First-principles data

crystal, symmetry, case, theory, remark, result
(1 0 0)-oriented tetragonal Ba8 La1 surface, No. 139, slab thickness = 19.0 Å, r2SCAN, -, DOS within ~0.2 eV of EF 1.947 states/eV per atom
tetragonal Sn1 Ti1 Zr1, No. 129, -, HSE06, -, DOS within ~0.2 eV of EF 0.694 states/eV per atom
MgGaAlSe2STe, P1, -, PBEsol+D3(BJ), -, excess enthalpy over a mechanical mixture of P1 MgGaAlSe3Te and P1 MgGaAlS3Te 1.002 meV/atom
Y3IrPtAgIn3, P3, "neutral In interstitial, 27-atom cell, from the pure elements", r2SCAN+SOC, doubtful: it includes the strain energy of another functional's geometry, ΔEf 2.19 eV
Mg2PdBi, P4/mmm, -, r2SCAN+SOC, -, cell volume per atom 21.1 Å³/atom
hP12-tungsten diboride, No. 194, "point defect Ag_W, 1 out of 16", PET-OMAD-S (machine-learned potential), -, energy of substitution 3.40 eV
Co2Ni, I41/amd, "(101) surface, 10.3 Å film", r2SCAN+rVV10, -, total magnetic moment per atom 1.49 Bohr magnetons per atom
monoclinic ordered GaTe0.375Se0.625, No. 6, -, r2SCAN+rVV10+SOC, -, calculated max. energy gap near EF 0.917 eV; calculated energy gap between occupied and unoccupied states 0.917 eV
(0001)-oriented rhombohedral lanthanum sesquioxide surface, No. 167, slab thickness = 7.7 Å, HSE06, -, ionization potential (IP) 4.04 eV
monoclinic K1 La1 S4 Si1, No. 4, "neutral point defect H_i, supercell of 28 atoms", HSE06, -, calculated max. energy gap near EF 3.651 eV; calculated energy gap between occupied and unoccupied states 0.000 eV
K2CuSb, Cmcm, "Cs substituting for K, 1 in 16", HSE06, -, calculated max. energy gap near EF 1.736 eV; calculated energy gap between occupied and unoccupied states 1.736 eV
(0001)-oriented hexagonal Ba3 Cr1 N3 surface, No. 176, slab thickness = 5.4 Å, HSE06, -, calculated bandgap energy 0.41 eV
monoclinic Cr2 F8 Mn1 Zn1, No. 12, -, PBEsol, not the ground state, total magnetic moment per atom 1.08 Bohr magnetons per atom
orthorhombic Al1 N1 O2 Zn2, No. 36, -, PBEsol+D3(BJ), -, directionally averaged hole effective mass (harmonic mean) 0.917 m0
tetragonal C4 Ta3 Ti1, No. 139, "point defect Zr_Ti, 1 out of 4", mBEEF, -, DOS within ~0.4 eV of EF 0.301 states/eV per atom
(1 0 0)-oriented orthorhombic Pd3 Se1 surface, No. 63, slab thickness = 3.8 Å, optB88-vdW, -, work function 4.74 eV
Ga2SnTe, I-42d, -, PBEsol, -, cell volume per atom 29.6 Å³/atom
AuAg8, I4/mmm, "(110) surface, 6.1 Å film", r2SCAN, "doubtful: the k-mesh, or the interpolation on it, may be too coarse", DOS within ~0.2 eV of EF 0.324 states/eV per atom
Ni5Cu, P-6m2, -, GAM, -, DOS within ~0.2 eV of EF 1.730 states/eV per atom; spin polarization P close to the Fermi level -82.39 %; max. atomic spin moment ms 0.698 μ_B
rhombohedral Rh2 Sn4 Zn1, No. 166, "point defect Ag_Zn, 1 out of 4", TM, doubtful: it includes the strain energy of another functional's geometry, energy of substitution 0.18 eV
triclinic ordered InP0.75Sb0.25, No. 1, "point defect Al_In (site 1 of 8), 1 out of 16", LDA, doubtful: it includes the strain energy of another functional's geometry, energy of substitution -0.51 eV
monoclinic Al2 Ga4 P3 Sb3, No. 6, "neutral point defect V_Sb (next to 1 Al and 3 Ga), relative to the pure elements, supercell of 24 atoms", SCAN+rVV10, doubtful: it includes the strain energy of another functional's geometry, ΔEf 2.79 eV
chromic iodide, -, "point defect Ti_Cr in a sheet, 1 out of 8", HSE06, doubtful, calculated max. energy gap near EF 2.067 eV
V5Sn, Cmmm, "(100) surface, 4.3 Å film", r2SCAN+D3(BJ), -, DOS within ~0.2 eV of EF 1.101 states/eV per atom
hexagonal Al1 C2 Cr1 Ti4, No. 187, "point defect Mg_Ti (site 1 of 2), with 25% magnesium", r2SCAN, -, cell parameter a 3.084 angstrom; lattice parameter c 14.03 angstrom; mean dopant-site bond length (CN = 3) 2.281 angstrom; change in average atomic volume 5.703 %
orthorhombic As2 Au4 Pd1 Sn1, No. 71, -, PBEsol, -, ΔEf -0.02 eV/atom
KClF2, R-3m, -, HSE06, -, calculated max. energy gap near EF 5.147 eV; calculated energy gap between occupied and unoccupied states 5.147 eV
monoclinic La3 Pt2 Si4, No. 12, -, r2SCAN, -, cell parameter a 11.47 angstrom; unit cell dimension b 4.177 angstrom; lattice parameter c 8.464 angstrom
(1 1 0)-oriented tetragonal Au1 Nb1 Zr2 surface, No. 123, slab thickness = 7.3 Å, PBEsol, -, surface formation energy 1.85 J m-2
Ga5Al3AsSb7, Pmm2, -, PBEsol, -, calculated max. energy gap near EF 0.232 eV; calculated energy gap between occupied and unoccupied states 0.232 eV
tetragonal Ag2 Hg1 O4, No. 88, "neutral point defect V_Ag, supercell of 28 atoms", PBEsol, -, net magnetic moment of the simulation cell (spin only) 3 μ_B; max. atomic spin moment ms 0.432 μ_B
cubic Al1 Ni1 Rh2, No. 225, -, HISS, -, total magnetic moment per atom 0.61 Bohr magnetons per atom